First-principles data

When ordered Ge0.25Si0.75C [P-43m] is calculated with r²SCAN+rVV10, the ρ is 3.99 g/cc, the energy relative to competing phases is 90 meV atom⁻¹ and the cohesive energy is 6.32 eV atom⁻¹.